Calculations on Cd$_{\mathrm{Si}}$ in elemental silicon (Si) (charge -1, spin 1/2, about Cs symmetry, nucleus: Si with 4 Si at 2.36 Å, 3.72 Å from the atom with the most spin, mean of 2 alike) with DD-PBE0 on HSE06 geometries (remark: sensitive to the k-mesh; the isotropic part lacks core polarization) yield an isotropic ²⁹Si hyperfine parameter A$_{iso}$ of -19.2 MHz and a silicon-29 dipolar hyperfine coupling constant (A∥ − A$_{iso}$)/2 of -4.66 MHz.

With HSE06, we obtain for the (Ge$_{\mathrm{Si}}$ + C$_{\mathrm{O}}$) complex in alpha-quartz silicon(IV) oxide (charge -1, spin 1/2, about C1 symmetry, nucleus: Si with 3 O at 1.63 to 1.65 Å and 1 C at 1.76 Å, 1.76 Å from the atom with the most spin) (remark: the isotropic part lacks core polarization) an isotropic ²⁹Si hyperfine parameter A$_{iso}$ of 45.3 MHz and a silicon-29 dipolar hyperfine coupling constant (A∥ − A$_{iso}$)/2 of -3.08 MHz.

With DD-PBE0 on HSE06 geometries, we obtain for the (C$_{\mathrm{N}}$ + B$_{\mathrm{Si}}$) complex in β-trisilicon tetranitride (charge +1, spin 1/2, on the N site with 3 Si at a mean 1.73 Å, about C1 symmetry, nucleus: Si with 4 N at 1.70 to 1.90 Å, 2.71 Å from the atom with the most spin) (remark: the isotropic part lacks core polarization) an isotropic ²⁹Si hyperfine parameter A$_{iso}$ of -10.9 MHz and a silicon-29 dipolar hyperfine coupling constant (A∥ − A$_{iso}$)/2 of -0.67 MHz.

Calculations on the (V$_{\mathrm{C}}$ + Si$_{\mathrm{C}}$) complex in 4H-carborundum (4H polytype, charge -1, spin 1/2, on the quasi-cubic site of C and the quasi-cubic site of C, about C1 symmetry, nucleus: Si with 4 C at 1.89 to 1.90 Å, 6.07 Å from the atom with the most spin) with r2SCAN on HSE06 geometries (remark: the isotropic part lacks core polarization) yield an isotropic ²⁹Si hyperfine parameter A$_{iso}$ of -24.6 MHz and a silicon-29 dipolar hyperfine coupling constant (A∥ − A$_{iso}$)/2 of -3.19 MHz.

With HSE06, we obtain for Cu on Si's site in zinc-blende SiGe [F-43m] (an ordered alloy, charge -2, spin 1/2, about Cs symmetry, nucleus: Si with 4 Ge at 2.41 Å, 2.41 Å from the atom with the most spin, mean of 2 alike) (remark: the isotropic part lacks core polarization) an isotropic ²⁹Si hyperfine parameter A$_{iso}$ of -14.4 MHz and a silicon-29 dipolar hyperfine coupling constant (A∥ − A$_{iso}$)/2 of -3.23 MHz.

With DD-PBE0 on HSE06 geometries, we obtain for P on Si's site next to interstitial H in Si2N2O [Cmc21] (charge -1, spin 1/2, about C1 symmetry, nucleus: Si with 1 O at 1.62 Å and 3 N at 1.73 to 1.74 Å, 3.11 Å from the atom with the most spin) (remark: this charge is never the stable one; the isotropic part lacks core polarization) an isotropic ²⁹Si hyperfine parameter A$_{iso}$ of -17.9 MHz and a silicon-29 dipolar hyperfine coupling constant (A∥ − A$_{iso}$)/2 of -1.61 MHz.

With HSE06, we obtain for the (V$_{\mathrm{O}}$ + Si$_{\mathrm{Hf}}$) complex in m-hafnium(IV) oxide (charge -1, spin 1/2, on the O site with 3 Hf at a mean 2.08 Å, about C1 symmetry, nucleus: Si with 2 O at 1.70 to 1.74 Å and 1 Hf at 2.75 Å, part of the defect and with the most spin) (remark: the isotropic part lacks core polarization) an isotropic ²⁹Si hyperfine parameter A$_{iso}$ of -792 MHz and a silicon-29 dipolar hyperfine coupling constant (A∥ − A$_{iso}$)/2 of -63.6 MHz.